a-Si₃N₄ (4.3 NH₂/nm², 4.3 NH/nm²) vs. a-SiO₂ (4.1 OH/nm²), initial uptake of MoOF4 with no inhibitor, precursor at 10 Pa by transition-state theory on HSE06-D3(BJ)//r2SCAN+rVV10 (no better than guessing on published processes) (remark: r2SCAN+rVV10 missed its lab check on sticking probabilities; first steps on ideal surfaces, not a film's selectivity; one patch of a glass that a learned potential made; the slab has a lower form; this approach missed its lab check on selectivity) → log10 of the uptake rate on Si3N4 over that on SiO2 (250 °C) 0.2, log10 of the uptake rate on Si3N4 over that on SiO2 (400 °C) 1.0, log10 of the uptake rate on Si3N4 over that on SiO2 (550 °C) 1.6